Computed values

With RPBE-D3(0) on r2SCAN+rVV10 geometries, we obtain for one H2S molecule on free-standing monolayer 1H-MoS2, vacancy of one Mo plus all six S neighbours (remark: r2SCAN+rVV10 missed its lab check on the few such cases measured; the empty opening is metastable; one such state, which may not be the lowest) a dissociative chemisorption energy with respect to the gas-phase reference of -3.31 eV.